Computed values

GGA-PBE gives the Ga<sub>3</sub>AlP<sub>3</sub>As(11-20) surface (R3m) (5.8 Å film) (remark: doubtful: it includes the strain energy of another functional's geometry) a γ<sub>surf</sub> of 0.78 J/m².

r²SCAN gives the (11-20) surface of MgZnSSe (R3m) (8.1 Å film) a γ<sub>surf</sub> of 0.45 J/m².

GGA-PBEsol gives the (0001) surface of hcp Ru (P63/mmc) (10.6 Å film) a γ<sub>surf</sub> of 3.05 J/m².

RPBE gives the (110) surface of zinc-blende AlAs (F-43m) (10.1 Å film) (remark: doubtful: it includes the strain energy of another functional's geometry) a γ<sub>surf</sub> of 0.66 J/m².

LAK predicts that the PbSO<sub>3</sub>(010) surface (P2<sub>1</sub>/m) (5.4 Å film) (remark: doubtful: it includes the strain energy of another functional's geometry) has a γ<sub>surf</sub> of 0.43 J/m².

GGA-PBE predicts that the CoZn(10-10) surface (P6<sub>3</sub>/mmc) (9.0 Å film) has a γ<sub>surf</sub> of 1.10 J/m².

PBE+D3(BJ) predicts that the (11-20) surface of Mg3ZnSe4 (R-3m) (7.6 Å film) (remark: doubtful: it includes the strain energy of another functional's geometry) has a γ<sub>surf</sub> of 0.97 J/m².

SevenNet-l3i5 (machine-learned potential) predicts that the (010) surface of SnGe4Te5 (Cm) (8.4 Å film) has a γ<sub>surf</sub> of 0.25 J/m².

GGA-PBE gives the Ni3Sn-type Mg<sub>3</sub>Cd(0001) surface (5.1 Å film) a γ<sub>surf</sub> of 0.56 J/m².

GGA-PBE predicts that the PbSn<sub>4</sub>Se<sub>5</sub>(100) surface (I4/mmm) (4.2 Å film) (remark: doubtful: it includes the strain energy of another functional's geometry) has a γ<sub>surf</sub> of 0.14 J/m².

MACE-MPA-0 (machine-learned potential) gives the CuPt-ordered InGaSb<sub>2</sub>(11-20) surface (9.1 Å film) a γ<sub>surf</sub> of 0.38 J/m².

SevenNet-l3i5 (machine-learned potential) predicts that the (010) surface of CoNiGeSi (Pmc21) (17.5 Å film) has a γ<sub>surf</sub> of 1.66 J/m².

PET-OMat-S (machine-learned potential) predicts that the (11-20) surface of TiP-type HfP (P63/mmc) (5.4 Å film) has a γ<sub>surf</sub> of 1.68 J/m².

PBE+D3 predicts that the Mg<sub>2</sub>CdZnO<sub>4</sub>(11-20) surface (P3m1) (5.0 Å film) (remark: doubtful: it includes the strain energy of another functional's geometry) has a γ<sub>surf</sub> of 1.45 J/m².

MACE-MPA-0 (machine-learned potential) predicts that the In<sub>3</sub>PAsSb(010) surface (Imm2) (6.6 Å film) has a γ<sub>surf</sub> of 0.45 J/m².

rigid-ion Morse (force field) predicts that the rutile SnO<sub>2</sub>(001) surface (6.5 Å film) has a γ<sub>surf</sub> of 2.42 J/m².

revPBE predicts that the WC-type NbN(11-20) surface (P-6m2) (8.9 Å film) (remark: doubtful: it includes the strain energy of another functional's geometry) has a γ<sub>surf</sub> of 2.85 J/m².

PET-OMat-S (machine-learned potential) predicts that the Hf<sub>4</sub>ZnSn(010) surface (C2/m) (7.3 Å film) has a γ<sub>surf</sub> of 1.68 J/m².

MACE-MPA-0 (machine-learned potential) gives the tetragonal gamma-LiAlO<sub>2</sub>(001) surface (11.0 Å film) a γ<sub>surf</sub> of 1.55 J/m².

rigid-ion Morse (force field) predicts that the (010) surface of Mg3ZnO4 (C2/m) (4.5 Å film) has a γ<sub>surf</sub> of 2.03 J/m².

rigid-ion Morse (force field) gives the BaSrO<sub>2</sub>(110) surface (P4/mmm) (10.7 Å film) a γ<sub>surf</sub> of 0.53 J/m².

PET-OMat-S (machine-learned potential) predicts that the zincblende CdSe(110) surface (F-43m) (8.6 Å film) has a γ<sub>surf</sub> of 0.26 J/m².

optB88-vdW predicts that the TiPtSi(110) surface (F-43m) (10.4 Å film) (remark: doubtful: it includes the strain energy of another functional's geometry) has a γ<sub>surf</sub> of 2.33 J/m².

PET-MAD-S 1.6 (machine-learned potential) gives the (11-20) surface of Al2PSb (R3m) (4.1 Å film) a γ<sub>surf</sub> of 0.55 J/m².